Q: What does r2SCAN give for NiPtZn6 (Fmmm, No. 69)?
A: The smallest zinc–zinc separation d_min is 2.57 Å, the Ni–Zn nearest-neighbor distance is 2.61 Å and the Pt–Zn nearest-neighbor distance is 2.63 Å.